PBEsol ΔSCF on HSE06 geometries predicts that a Si atom (bonded to 4 O at 1.61 to 1.75 Å; 2.5 Å from the defect's centre; 4.6 Å into the amorphous SiO2 from the interface at the Si face (0001) of 4H-SiC) at an O vacancy (charge +1; spin moment 1 μB; 5.4 Å into the amorphous SiO2 from the interface at the C face (000-1) of 4H-SiC) in a stack of nitrided SiO2 layer on the basal faces of 4H-SiC (remark: atoms' shifts narrowly missed their lab check; one small model of the interface; the mean of any spin-split line; the carrier is trapped on other atoms nearby; the frozen core made Si's shifts 12% too large in test molecules; includes this model's interface dipole; not converged with the cell's size) has a core-level Si 2p binding-energy shift (relative to the mean line inside the 4H-SiC without the defect) of 4.07 eV.

r2SCAN with a full core hole predicts that an O atom (neighbours Ga at 1.88 Å (which has 5 O), Ga at 1.88 Å (4 O), Ga at 2.06 Å (5 O)) in amorphous In-Ga-O with In:Ga = 1:5 (pristine, quenched model 5, 1 eV broadening, energies calibrated against the measured ZnO peak) (remark: not checked against measurements; a learned potential made the glass) has a peak cross-section of the O K-edge absorption (1st of 3 peaks) of 1.36 Mb, a peak cross-section of the O K-edge absorption (2nd of 3 peaks) of 0.88 Mb and a peak cross-section of the O K-edge absorption (3rd of 3 peaks) of 0.50 Mb.

r2SCAN gives the tantalum-nitrogen pair (Ta_W–N_Se) in 2H-tungsten(IV) selenide (2H polytype, at the measured lattice, charge 0, Cs symmetry, atom: the defect's N, with 2 W and 1 Ta as neighbours) a single-atom (Einstein) wavenumber (stiffest axis, with all other atoms held) of 606 cm-1, a single-atom (Einstein) wavenumber (middle axis, with all other atoms held) of 580 cm-1 and a single-atom (Einstein) wavenumber (softest axis, with all other atoms held) of 550 cm-1.

r2SCAN molecular dynamics gives one impact of a neutral 25 eV Ar atom on tetragonal α-cristobalite SiO2(101) with single silanols (4.9 per square nanometre) and 4.9 added HCl per square nanometre (perpendicular incidence, path 1.69 Å from H lying 0.7 Å above the top and 1.79 Å from O lying at the top itself, slab temperature 0 K) (remark: not checked against measurements; one trajectory, not a mean) a kinetic energy of the reflected Ar of 2.81 eV, a share of its energy that the reflected Ar keeps of 11.2 %, an exit angle of the reflected Ar (from the normal) of 14 degrees and a scattering angle of the reflected Ar (from its incident direction) of 166 degrees.

r2SCAN molecular dynamics predicts that the recoil ejection of O from the surface of initially adsorbate-free Al(110) slab with O added at an areal density of 8.9 nm⁻² (T = 0 K, cell area A = 0.90 nm², E_recoil = 11.0 eV, outward and ⊥ surface, outermost O bound to 2 substrate Al atoms, single trajectory) has a gain in potential energy (at 60.84 fs) of 9.15 eV and a gain in potential energy (at 79.02 fs) of 9.18 eV.

r2SCAN on HSE06 geometries predicts that a nickel substitutional on hafnium in hafnon (hafnium orthosilicate) (charge -1, spin 3/2, about Cs symmetry, nucleus: O with 1 Si at 1.62 Å, 1 Ni at 2.13 Å and 1 Hf at 2.21 Å, 2.13 Å from the atom with the most spin) has a quadrupole coupling eQVzz/h of ¹⁷O of 3.50 MHz and a net spin on the atom (in its Voronoi cell) of 0.057 electrons.

ωB97X-D3(BJ) gives the gas-phase protolysis Rh(EtCp)(cod) + N2H4 → Rh(NH2NH)(cod) + EtCpH (EtCpH: 1-ethylcyclopentadiene, cod: 1,5-cyclooctadiene) an activation entropy at 298 K and 1 bar (from separated reactants, singlet path) of -173.5 J/(mol K) and a zero-point contribution to the activation enthalpy (from separated reactants, singlet path) of -7.7 kJ/mol.

rev-vdW-DF2 gives Cl transfer to the surface (SiH3Cl* → SiH3* + Cl*) on the Si-terminated CoSi2(111) slab with a preadsorbed Co layer of 5.4 atoms nm⁻² (1.12 nm² of surface per periodic cell) (remark: this method missed its lab check on clean surfaces' barriers; the barrier may be too low, as DFT didn't follow the whole path; it binds differently on the clean surface) an energy of the transition state less that on the clean surface, both relative to the gas of -2.23 eV.